Calculations on a Sc₆Sb₃AsSe₂(010) slab in #12 (5.9 Å slab) with r²SCAN+D3(BJ) yield an E_surf of 1.23 J/m2.

Calculations on the (11-20) surface of KBS2 in R-3c (7.8 Å film) with PBEsol yield an E_surf of 0.24 J/m2.